At the r2SCAN+rVV10//rev-vdW-DF2 level, the reaction CoH(PF3)4(g) + 2 SiHCl3(g) + 3/2 H2(g) → CoSi2(s) + 4 PF3(g) + 6 HCl(g) (remark: this method missed its lab check, putting depositions too far uphill) shows an electronic reaction energy ΔE_r of 6.29 eV, a reaction Gibbs energy at 200 °C with all gaseous species at partial pressures of 1 bar of 2.06 eV, a reaction Gibbs energy at 300 °C with all gaseous species at partial pressures of 1 bar of 1.25 eV and a reaction Gibbs energy at 400 °C with all gaseous species at partial pressures of 1 bar of 0.44 eV.
According to rev-vdW-DF2, the reaction 7 AlH3(N(CH3)3)(g) + 3 [CuI]3(g) → Cu9Al4(s) + 3 AlI3(g) + 7 N(CH3)3(g) + 21/2 H2(g) (remark: this method missed its lab check, putting depositions too far uphill) has an electronic reaction energy ΔE_r of -9.82 eV, a reaction Gibbs energy at 200 °C with all gaseous species at partial pressures of 1 bar of -15.71 eV, a reaction Gibbs energy at 300 °C with all gaseous species at partial pressures of 1 bar of -16.85 eV and a reaction Gibbs energy at 400 °C with all gaseous species at partial pressures of 1 bar of -18.00 eV.
At the rev-vdW-DF2 level, the reaction 5 Ni2Al3(s) + Ni(iPr-dad)2(g) → 11 NiAl(s) + 4 AlN(s) + 8 C(s) + 8 CH4(g) (iPr-dad: 1,4-diisopropyl-1,4-diazabutadiene) (remark: this method missed its lab check, putting depositions too far uphill) shows an electronic reaction energy ΔE_r of -15.77 eV, a reaction Gibbs energy at 200 °C with all gaseous species at partial pressures of 1 bar of -20.77 eV, a reaction Gibbs energy at 300 °C with all gaseous species at partial pressures of 1 bar of -21.67 eV and a reaction Gibbs energy at 400 °C with all gaseous species at partial pressures of 1 bar of -22.53 eV.
According to RPBE//rev-vdW-DF2, the reaction 5 Mo(CO)6(g) + 3 SiCl4(g) + 6 H2(g) → Mo5Si3(s) + 30 CO(g) + 12 HCl(g) (remark: this method missed its lab check, putting depositions too far uphill) has an electronic reaction energy ΔE_r of 27.90 eV, a reaction Gibbs energy at 200 °C with all gaseous species at partial pressures of 1 bar of 6.76 eV, a reaction Gibbs energy at 300 °C with all gaseous species at partial pressures of 1 bar of 2.69 eV and a reaction Gibbs energy at 400 °C with all gaseous species at partial pressures of 1 bar of -1.32 eV.
At the r2SCAN+rVV10//rev-vdW-DF2 level, the reaction Ir(C2H4)2(acac)(g) → Ir(s) + 13/4 C2H4(g) + 2 CO(g) + 1/2 CH4(g) (acac: acetylacetonate) (remark: this method missed its lab check, putting depositions too far uphill) shows an electronic reaction energy ΔE_r of 3.02 eV, a reaction Gibbs energy at 200 °C with all gaseous species at partial pressures of 1 bar of -0.93 eV, a reaction Gibbs energy at 300 °C with all gaseous species at partial pressures of 1 bar of -1.67 eV and a reaction Gibbs energy at 400 °C with all gaseous species at partial pressures of 1 bar of -2.40 eV.
According to rev-vdW-DF2, the reaction Cu(acac)2(g) + 4 AlCl3(g) → Cu(s) + 4 AlCl(g) + 3 C2H2(g) + 4 CO(g) + 8 HCl(g) (acac: acetylacetonate) (remark: this method missed its lab check, putting depositions too far uphill) has an electronic reaction energy ΔE_r of 26.22 eV, a reaction Gibbs energy at 200 °C with all gaseous species at partial pressures of 1 bar of 14.82 eV, a reaction Gibbs energy at 300 °C with all gaseous species at partial pressures of 1 bar of 12.76 eV and a reaction Gibbs energy at 400 °C with all gaseous species at partial pressures of 1 bar of 10.69 eV.
At the rev-vdW-DF2 level, the reaction WO2Cl2(g) + 3/2 N2H4(g) → W(s) + 3/2 N2(g) + 2 HCl(g) + 2 H2O(g) (remark: this method missed its lab check, putting depositions too far uphill) shows an electronic reaction energy ΔE_r of 0.47 eV, a reaction Gibbs energy at 200 °C with all gaseous species at partial pressures of 1 bar of -1.81 eV, a reaction Gibbs energy at 300 °C with all gaseous species at partial pressures of 1 bar of -2.22 eV and a reaction Gibbs energy at 400 °C with all gaseous species at partial pressures of 1 bar of -2.62 eV.
At the r2SCAN+rVV10//rev-vdW-DF2 level, the overall deposition reaction TaBr5(g) + 9/2 SiH2Cl2(g) → TaSi2(s) + 5/2 SiBr2(g) + 9 HCl(g) (remark: this method missed its lab check, putting depositions too far uphill) shows an electronic reaction energy ΔE_r of 9.97 eV, a reaction Gibbs energy at 200 °C with all gaseous species at partial pressures of 1 bar of 5.88 eV, a reaction Gibbs energy at 300 °C with all gaseous species at partial pressures of 1 bar of 5.09 eV and a reaction Gibbs energy at 400 °C with all gaseous species at partial pressures of 1 bar of 4.29 eV.
According to optB88-vdW//rev-vdW-DF2, the reaction Ti(CH3)2Cp2(g) + NH3(g) → TiN(s) + 2 CpH(g) + CH3(g) + CH4(g) (remark: this method missed its lab check, putting depositions too far uphill) has an electronic reaction energy ΔE_r of -0.01 eV, a reaction Gibbs energy at 200 °C with all gaseous species at partial pressures of 1 bar of -1.68 eV, a reaction Gibbs energy at 300 °C with all gaseous species at partial pressures of 1 bar of -1.97 eV and a reaction Gibbs energy at 400 °C with all gaseous species at partial pressures of 1 bar of -2.26 eV.
At the RPBE//rev-vdW-DF2 level, the reaction 1/2 [ScCl3]2(g) + 5/2 SiH2Cl2(g) → ScSi(s) + 3/2 SiHCl3(g) + 7/2 HCl(g) (remark: this method missed its lab check, putting depositions too far uphill) shows an electronic reaction energy ΔE_r of 3.91 eV, a reaction Gibbs energy at 200 °C with all gaseous species at partial pressures of 1 bar of 2.85 eV, a reaction Gibbs energy at 300 °C with all gaseous species at partial pressures of 1 bar of 2.64 eV and a reaction Gibbs energy at 400 °C with all gaseous species at partial pressures of 1 bar of 2.44 eV.
At the rev-vdW-DF2 level, the reaction TiCpCl3(g) + 7/2 SiH2I2(g) → TiSi2(s) + 3/2 SiCl2(g) + 5/2 C2H2(g) + 7/2 H2(g) + 7 I(g) (remark: this method missed its lab check, putting depositions too far uphill) shows an electronic reaction energy ΔE_r of 20.30 eV, a reaction Gibbs energy at 200 °C with all gaseous species at partial pressures of 1 bar of 14.26 eV, a reaction Gibbs energy at 300 °C with all gaseous species at partial pressures of 1 bar of 13.09 eV and a reaction Gibbs energy at 400 °C with all gaseous species at partial pressures of 1 bar of 11.91 eV.
At the rev-vdW-DF2 level, the net deposition reaction Mo(PF3)6 (g) + 4 SiH2I2 (g) -> MoSi2 (s) + 2 SiI4 (g) + 6 PF3 (g) + 4 H2 (g) (remark: this method missed its lab check, putting depositions too far uphill) shows an electronic reaction energy ΔE_r of 1.25 eV, a reaction Gibbs energy at 200 °C with all gaseous species at partial pressures of 1 bar of -3.86 eV, a reaction Gibbs energy at 300 °C with all gaseous species at partial pressures of 1 bar of -4.81 eV and a reaction Gibbs energy at 400 °C with all gaseous species at partial pressures of 1 bar of -5.76 eV.
According to rev-vdW-DF2, the reaction 2 MoH2Cp2(g) + 15/16 (CH3)2NNH2(g) → Mo2N(s) + 67/16 CpH(g) + 15/16 CH4(g) + 7/8 NH3(g) (remark: this method missed its lab check, putting depositions too far uphill) has an electronic reaction energy ΔE_r of -1.93 eV, a reaction Gibbs energy at 200 °C with all gaseous species at partial pressures of 1 bar of -4.37 eV, a reaction Gibbs energy at 300 °C with all gaseous species at partial pressures of 1 bar of -4.88 eV and a reaction Gibbs energy at 400 °C with all gaseous species at partial pressures of 1 bar of -5.38 eV.
At the optB88-vdW//rev-vdW-DF2 level, the reaction MoH2Cp2(g) + 7 NH3(g) → MoN(s) + 2 C2H2(g) + 6 HCN(g) + 23/2 H2(g) (remark: this method missed its lab check, putting depositions too far uphill) shows an electronic reaction energy ΔE_r of 15.29 eV, a reaction Gibbs energy at 200 °C with all gaseous species at partial pressures of 1 bar of 5.16 eV, a reaction Gibbs energy at 300 °C with all gaseous species at partial pressures of 1 bar of 3.59 eV and a reaction Gibbs energy at 400 °C with all gaseous species at partial pressures of 1 bar of 1.99 eV.
According to rev-vdW-DF2, the reaction 6 Mo2N(s) + (CH3)2NNH2(g) → 2 Mo2C(s) + 8 MoN(s) + 4 H2(g) (remark: not checked against measurements) has an electronic reaction energy ΔE_r of -3.08 eV, a reaction Gibbs energy at 200 °C with all gaseous species at partial pressures of 1 bar of -5.10 eV, a reaction Gibbs energy at 300 °C with all gaseous species at partial pressures of 1 bar of -5.33 eV and a reaction Gibbs energy at 400 °C with all gaseous species at partial pressures of 1 bar of -5.57 eV.
At the optB88-vdW//rev-vdW-DF2 level, the reaction 2 NiCp2(g) + 3 Al(C2H5)3(g) → Ni2Al3(s) + 4 CpH(g) + 9 C2H4(g) + 5/2 H2(g) (remark: this method missed its lab check, putting depositions too far uphill) shows an electronic reaction energy ΔE_r of 3.17 eV, a reaction Gibbs energy at 200 °C with all gaseous species at partial pressures of 1 bar of -4.33 eV, a reaction Gibbs energy at 300 °C with all gaseous species at partial pressures of 1 bar of -5.69 eV and a reaction Gibbs energy at 400 °C with all gaseous species at partial pressures of 1 bar of -7.03 eV.
At the rev-vdW-DF2 level, the reaction 26 TiSi(s) + Ti(N(CH3)2)3Cp(g) → 13 TiSi2(s) + 11 TiC(s) + 3 TiN(s) + 23/2 H2(g) (remark: this method missed its lab check, putting depositions too far uphill) shows an electronic reaction energy ΔE_r of -9.34 eV, a reaction Gibbs energy at 200 °C with all gaseous species at partial pressures of 1 bar of -17.86 eV, a reaction Gibbs energy at 300 °C with all gaseous species at partial pressures of 1 bar of -19.06 eV and a reaction Gibbs energy at 400 °C with all gaseous species at partial pressures of 1 bar of -20.28 eV.
At the RPBE//rev-vdW-DF2 level, the reaction 3/2 [RhCl(CO)2]2(g) + 11/4 Si2H6(g) → Rh3Si4(s) + 3/2 SiCl2(g) + 6 CO(g) + 33/4 H2(g) (remark: this method missed its lab check, putting depositions too far uphill) shows an electronic reaction energy ΔE_r of -0.17 eV.
At the r2SCAN+rVV10//rev-vdW-DF2 level, the reaction 3 Mo((CH3)3CN)2(N(CH3)2)2(g) + 5 SiCl4(g) → Mo3Si(s) + 6 CH3C(CH2)CH3(g) + 6 CH3NCH2(g) + 4 SiCl2(g) + 3 N2(g) + 12 HCl(g) (remark: this method missed its lab check, putting depositions too far uphill) shows an electronic reaction energy ΔE_r of 28.53 eV, a reaction Gibbs energy at 200 °C with all gaseous species at partial pressures of 1 bar of 8.95 eV, a reaction Gibbs energy at 300 °C with all gaseous species at partial pressures of 1 bar of 5.38 eV and a reaction Gibbs energy at 400 °C with all gaseous species at partial pressures of 1 bar of 1.81 eV.
At the RPBE//rev-vdW-DF2 level, the reaction Pt(MeCp)(CH3)3(g) + 9 H2O(g) → Pt(s) + 9 CO(g) + 17 H2(g) (remark: this method missed its lab check, putting depositions too far uphill) shows an electronic reaction energy ΔE_r of 13.73 eV, a reaction Gibbs energy at 200 °C with all gaseous species at partial pressures of 1 bar of 0.52 eV, a reaction Gibbs energy at 300 °C with all gaseous species at partial pressures of 1 bar of -1.49 eV and a reaction Gibbs energy at 400 °C with all gaseous species at partial pressures of 1 bar of -3.54 eV.
At the RPBE//rev-vdW-DF2 level, the reaction Ti(CH3)2Cp2(g) + SiH3N(CH3)2(g) → TiSi(s) + 16/7 CpH(g) + HN(CH3)2(g) + H2(g) + 4/7 CH4(g) (remark: this method missed its lab check, putting depositions too far uphill) shows an electronic reaction energy ΔE_r of 0.10 eV, a reaction Gibbs energy at 200 °C with all gaseous species at partial pressures of 1 bar of -1.78 eV, a reaction Gibbs energy at 300 °C with all gaseous species at partial pressures of 1 bar of -2.16 eV and a reaction Gibbs energy at 400 °C with all gaseous species at partial pressures of 1 bar of -2.52 eV.
According to r2SCAN+rVV10//rev-vdW-DF2, the reaction 19/16 Mo5Si3(s) + MoF5(g) → 37/16 Mo3Si(s) + 5/4 SiF4(g) (remark: this method missed its lab check, putting depositions too far uphill) has an electronic reaction energy ΔE_r of -5.09 eV, a reaction Gibbs energy at 200 °C with all gaseous species at partial pressures of 1 bar of -4.94 eV, a reaction Gibbs energy at 300 °C with all gaseous species at partial pressures of 1 bar of -4.91 eV and a reaction Gibbs energy at 400 °C with all gaseous species at partial pressures of 1 bar of -4.89 eV.
According to r2SCAN+rVV10//rev-vdW-DF2, the reaction NiCp(NO)(g) + SiH4(g) → NiSi(s) + 4/5 CpH(g) + CO(g) + 3/5 H2(g) + NH3(g) (remark: this method missed its lab check, putting depositions too far uphill) has an electronic reaction energy ΔE_r of -3.06 eV, a reaction Gibbs energy at 200 °C with all gaseous species at partial pressures of 1 bar of -3.89 eV, a reaction Gibbs energy at 300 °C with all gaseous species at partial pressures of 1 bar of -4.08 eV and a reaction Gibbs energy at 400 °C with all gaseous species at partial pressures of 1 bar of -4.28 eV.
At the rev-vdW-DF2 level, the reaction MoOCl4(g) + 2 HCOOH(g) → Mo(cr) + 2 CO2(g) + 1/2 O2(g) + 4 HCl(g) (remark: this method missed its lab check, putting depositions too far uphill) shows an electronic reaction energy ΔE_r of 3.25 eV, a reaction Gibbs energy at 200 °C with all gaseous species at partial pressures of 1 bar of 0.74 eV, a reaction Gibbs energy at 300 °C with all gaseous species at partial pressures of 1 bar of 0.30 eV and a reaction Gibbs energy at 400 °C with all gaseous species at partial pressures of 1 bar of -0.14 eV.
According to optB88-vdW//rev-vdW-DF2, the reaction Ni(EtCp)2(g) + 2 SiH2I2(g) → NiSi2(s) + 2 cyclo[C(CHCH3)CHCHCHCH](g) + 3 H2(g) + 2 I2(g) (remark: this method missed its lab check, putting depositions too far uphill) has an electronic reaction energy ΔE_r of 2.90 eV, a reaction Gibbs energy at 200 °C with all gaseous species at partial pressures of 1 bar of 0.22 eV, a reaction Gibbs energy at 300 °C with all gaseous species at partial pressures of 1 bar of -0.26 eV and a reaction Gibbs energy at 400 °C with all gaseous species at partial pressures of 1 bar of -0.74 eV.
At the optB88-vdW//rev-vdW-DF2 level, the reaction Ru(Me-amd)2(CO)2(g) + 3/2 SiH4(g) → Ru(s) + 3/2 SiH3N(C(CH3)(NCH3))(CH3)(g) + 1/2 C2H6(g) + CH2NH(g) + 2 CO(g) (Me-amd: N,N'-dimethylacetamidinate) (remark: this method missed its lab check, putting depositions too far uphill) shows an electronic reaction energy ΔE_r of 1.55 eV, a reaction Gibbs energy at 200 °C with all gaseous species at partial pressures of 1 bar of -0.39 eV, a reaction Gibbs energy at 300 °C with all gaseous species at partial pressures of 1 bar of -0.78 eV and a reaction Gibbs energy at 400 °C with all gaseous species at partial pressures of 1 bar of -1.17 eV.
At the RPBE//rev-vdW-DF2 level, 5 Ti(N(CH3)2)4 + 6 Si2Cl6 → Ti5Si3 + 9 SiCl4 + 20 CH3NCH2 + 10 H2 (Ti5Si3 solid, all other species gaseous) (remark: this method missed its lab check, putting depositions too far uphill) shows an electronic reaction energy ΔE_r of 21.01 eV, a reaction Gibbs energy at 200 °C with all gaseous species at partial pressures of 1 bar of -0.87 eV, a reaction Gibbs energy at 300 °C with all gaseous species at partial pressures of 1 bar of -4.68 eV and a reaction Gibbs energy at 400 °C with all gaseous species at partial pressures of 1 bar of -8.50 eV.
At the r2SCAN+rVV10//rev-vdW-DF2 level, the reaction Ni(dmap)2(g) + 9/2 AlH3(N(CH3)3)(g) → NiAl3(s) + 3/2 AlH2(dmap)(g) + 1/2 Hdmap(g) + 9/2 N(CH3)3(g) + 5 H2(g) (Hdmap: 1-dimethylamino-2-propanol, dmap: 1-dimethylamino-2-propoxide) (remark: this method missed its lab check, putting depositions too far uphill) shows an electronic reaction energy ΔE_r of -3.32 eV, a reaction Gibbs energy at 200 °C with all gaseous species at partial pressures of 1 bar of -7.25 eV, a reaction Gibbs energy at 300 °C with all gaseous species at partial pressures of 1 bar of -8.02 eV and a reaction Gibbs energy at 400 °C with all gaseous species at partial pressures of 1 bar of -8.79 eV.
According to rev-vdW-DF2, the reaction 7 [Al(CH3)2Cl]2(g) + ZrI4(g) → ZrAl3(s) + 4 Al(CH3)2I(g) + 7 Al(CH3)Cl2(g) + 13 CH3(g) (remark: this method missed its lab check, putting depositions too far uphill) has an electronic reaction energy ΔE_r of 32.37 eV, a reaction Gibbs energy at 200 °C with all gaseous species at partial pressures of 1 bar of 18.87 eV, a reaction Gibbs energy at 300 °C with all gaseous species at partial pressures of 1 bar of 16.41 eV and a reaction Gibbs energy at 400 °C with all gaseous species at partial pressures of 1 bar of 13.97 eV.
At the RPBE//rev-vdW-DF2 level, the reaction Co(Me-amd)2(g) → Co(s) + C2H4(g) + C2H2(g) + 4 HCN(g) + 4 H2(g) (Me-amd: N,N'-dimethylacetamidinate) (remark: this method missed its lab check, putting depositions too far uphill) shows an electronic reaction energy ΔE_r of 7.52 eV, a reaction Gibbs energy at 200 °C with all gaseous species at partial pressures of 1 bar of 0.22 eV, a reaction Gibbs energy at 300 °C with all gaseous species at partial pressures of 1 bar of -1.03 eV and a reaction Gibbs energy at 400 °C with all gaseous species at partial pressures of 1 bar of -2.29 eV.
At the optB88-vdW//rev-vdW-DF2 level, the reaction 4/15 Ti5Si3(s) + TiF4(g) → 1/5 Ti5Si4(s) + 4/3 TiF3(s) (remark: this method missed its lab check, putting depositions too far uphill) shows an electronic reaction energy ΔE_r of -1.86 eV, a reaction Gibbs energy at 200 °C with all gaseous species at partial pressures of 1 bar of -0.90 eV, a reaction Gibbs energy at 300 °C with all gaseous species at partial pressures of 1 bar of -0.71 eV and a reaction Gibbs energy at 400 °C with all gaseous species at partial pressures of 1 bar of -0.53 eV.
According to rev-vdW-DF2, the reaction 22 TiSi(s) + Ti(C6H6)2(g) → 11 TiSi2(s) + 12 TiC(s) + 6 H2(g) (remark: this method missed its lab check, putting depositions too far uphill) has an electronic reaction energy ΔE_r of -7.41 eV, a reaction Gibbs energy at 200 °C with all gaseous species at partial pressures of 1 bar of -11.70 eV, a reaction Gibbs energy at 300 °C with all gaseous species at partial pressures of 1 bar of -12.28 eV and a reaction Gibbs energy at 400 °C with all gaseous species at partial pressures of 1 bar of -12.86 eV.